Computed values

Crystal, Space group, Functional, ΔH_mix relative to NaLuSe2 (R-3m) and NaLuS2 (R-3m) [meV/atom]
Na4Lu4Se5S3, Cm, HSE, 8.784